Simulation summary

With HSE06+D3(BJ), we obtain for As4S3O in #1 ((001)-plane biaxial strain: +3%, cell clamped out of plane) a calculated band gap Eg of 0.71 eV.